DFT results

[PET-MAD-S 1.6+D3(BJ) (machine-learned potential)] ordered In₀.₄Ga₀.₂Al₀.₄P (No. 160), +0.5% (101̄0) biaxial strain: volume = 22.3 Å³ per atom
[GFN1-xTB (tight binding)] CGeSi₁₄ (No. 111): bulk modulus = 94 GPa
[PET-OMat-S (machine-learned potential)] ScTaC₂ (No. 194): elastic constant C44 = 113.1 GPa
[GW (G0W0@PBE)] ordered Si₀.₅Ge₀.₅ (No. 187), +1% uniaxial deformation along [112̄0]: calculated smallest direct gap = 0.982 eV